First-principles data

Within DFT-r2SCAN, hexagonal KNpO2(CO3) [P63/mmc] is found to have a basal-plane hole effective mass of 39 m_e.